Computed values

At the LDA level, Ag substituting for Mg in MgSc3Ru2 (P4/mmm) (11.1% Ag) shows a density of electronic states g(E) within roughly 0.4 eV on either side of the Fermi level of 0.605 states/eV per atom. At the r2SCAN level, the (001) facet of intermetallic Pt₄In (Imma) (6.9 Å thick film) shows a density of electronic states g(E) within roughly 0.2 eV on either side of the Fermi level of 0.946 states/eV per atom.